crystal  space group  functional  result
RhCu5Zn6  Cmmm  r²SCAN  resistivity times mean free path along worst axis 11.9 ×10⁻¹⁶ Ω m²
La5Ga3  I4/mcm  r²SCAN  resistivity times mean free path along worst axis 33.2 ×10⁻¹⁶ Ω m²; spin polarisation of current 5 %